compound	symmetry	functional	remark	ΔE_mix vs. R-3m KNa2Au3P2 and R-3m KLi2Au3P2 [meV per atom]
Au3KLiNaP2	No. 160	DFT (r2SCAN)	doubtful: the cell and its end members may not have kept one structure	2.925